Calculated properties

At the vdW-DF3-opt2 level, a (110) film of La8PtAu2 (about 10 Å thick (on the ordered crystal's own axes), with Y for the outermost La) shows a density of states within about 0.2 eV of the Fermi level of 1.333 states/eV per atom.

According to GGA-PBEsol, intermetallic RuNiPt4 [#38] has a net magnetic moment of 0.25 μB per atom.

At the PET-OMat-S (machine-learned potential) level, molybdenum nickel silicide (MoNi2Si3) [#160] shows a volume of 13.9 Å³ per atom.

At the r²SCAN level, a neutral H interstitial in Y8Sn5Bi [I-4] (28-atom cell, from the pure elements) shows a formation energy of -0.37 eV.

According to HSE06, intermetallic La4CoBi2 [#65] has a formation energy of -0.65 eV per atom.

According to TASK, A15 Nb3Si [#223] has a density of states within about 0.4 eV of the Fermi level of 0.979 states/eV per atom.

According to GGA-PBEsol, the (001) surface of PdNi4Cu4 [I4/mmm] (5.3 Å film) has a surface energy of 2.22 J/m².

According to r2SCAN+D3(BJ)-ATM, yttrium replacing molybdenum (Y_Mo) in 2H-MoSe2 (1/8 substitution) (remark: doubtful: the moment doesn't fit the electron count, so bands are partly filled on this k-mesh) has a net spin moment of the cell of 2.875 μB and a largest spin moment on one atom of 0.633 μB.